First-principles data

With rMS-RPBEl, we obtain for Fe8Al2Si (C2/m, #12) (spin-unpolarized) an average DOS within approximately ±0.4 eV of the Fermi level of 1.331 states/eV per atom.